First-principles data

At the r2SCAN on HSE06 geometries level, a Cd_Ga-Zn_Ga pair in 3C-gallium(III) phosphide (charge -1, spin 1/2, about Cs symmetry, nucleus: P with 4 Ga at 2.35 to 2.37 Å, 3.73 Å from the atom with the most spin, mean of 2 alike) (remark: the isotropic part lacks core polarization) shows an isotropic ³¹P hyperfine coupling constant of 17.5 MHz and a ³¹P anisotropic hyperfine coupling constant b (A∥ = a + 2b) of 10.9 MHz.